crystal; case; method; remark; quadrupole coupling C_Q of ¹⁷O [MHz]; field-gradient asymmetry η
amorphous In-Ga oxide (In:Ga = 2:1); "O atom (bonded to 4 In; 2.36 Å from the defect) at interstitial H (charge -1; as a hydroxyl; nearest metals In at 2.4 Å, In at 2.5 Å, In at 2.5 Å, In at 2.9 Å and Ga at 3.2 Å)"; r2SCAN; "such values missed their lab check; a learned potential made the glass; it may ionize in a larger cell; metals trap two of the electrons, and in HSE06 such forms are almost never as stable as charge +1; includes a lasting rearrangement of the glass; the sign means little, as η is near 1"; -2.59; 0.99
amorphous 1:4:1 indium-gallium-zinc oxide; "O atom (bonded to 3 Ga; 3.63 Å from the defect) at an O vacancy (charge 0; the missing O was bonded to 1 In, 1 Ga and 2 Zn; nearest metals Zn at 1.7 Å, In at 1.7 Å, Zn at 1.8 Å, Ga at 2.4 Å and Ga at 3.6 Å)"; r2SCAN; "such values missed their lab check; a learned potential made the glass"; 6.19; 0.55